crystal  space group  functional  net magnetic moment [μB per atom]
LiBiSe2  I41/amd, no. 141  r²SCAN  0.00